DD-r2SCANH predicts that LuAt3 [No. 63] has a calculated band gap of 3.09 eV.

r2SCAN+SOC gives ZnAl2SnBi4 [I-42m] a ΔHf of 0.05 eV/atom.

PBEsol gives ZrV2N [No. 129] a volume per atom of 12.7 Å³/atom.

HISS gives AuAg2Zn [No. 123] (on the lattice of AuCu2Zn) an average DOS within approximately ±0.2 eV of the Fermi level of 0.248 states/eV per atom and a mean Fermi speed of 11.37 10⁵ m/s.